[r²SCAN+U] Y3Fe5O12 (Ia-3d, #230): bulk modulus B = 165 GPa [expt.: bulk modulus = 163.1 GPa (garnet, single crystal, 298 K, from single-crystal stiffnesses)]